First-principles data

clean GaN(10-10) surface, ordered monolayer of the thiol C10H5F17S (R-SH → RS* + H*, R = 1H,1H,2H,2H-perfluorodecyl, H* on a surface anion) | optB88-vdW on rev-vdW-DF2 geometries (remark: this kind of calculation missed its lab check) | coverage Γ of lowest E per molecule (tested at 2.03, 2.43 and 3.04) 2.03 molecules/nm²
bare Ir(111), ordered monolayer of the carboxylic acid C13H10O2 (R-COOH → RCOO* + ½ H2, R = biphenyl-4-yl) | r2SCAN+rVV10 on rev-vdW-DF2 geometries (remark: this kind of calculation missed its lab check) | coverage Γ of lowest E per molecule (tested at 3.93, 4.49 and 5.24) 4.49 molecules/nm²